## C12H16AgBF4N4O2 (P-4), (001) slab, terminated by 2 H over 2 H, 2 C, 2 H (out of H2N2), C2O, 2 H, 2 C, 2 N (out of H2N2), 2 F and AgB
r2SCAN+rVV10 results
cleavage energy: 38.2 meV/Å²
average surface stress (fxx + fyy)/2 (positive in tension): -0.1 N/m

## Sn(PF6)F (P1), S on F's site, site 1a at 0.03 0.95 0.43
r2SCAN+rVV10 with HSE06 band edges results
remark: further charges may be stable
full width at half maximum of the emission band at room temperature for electron capture at charge 0: 0.77 eV

## anti-Ruddlesden-Popper Ca4Sb2O (I4/mmm), (001) surface, ending in Ca over Sb, from the bulk band edges
hybrid DFT (HSE06) results
ionization potential (IP): 4.10 eV

## Cu(C4H4N2)(SCN) (P21), C vacancy, 2a site at x = 0.11, y = 0.85, z = 0.55, in equilibrium with the competing phases the host would decompose into
r2SCAN+rVV10 with HSE06 band edges results
remark: Its formation energy is below zero at every Fermi level, so either the crystal takes up this defect in bulk, or a competing phase that would limit it isn't listed
defect formation energy with EF halfway between the VBM and CBM: -0.84 eV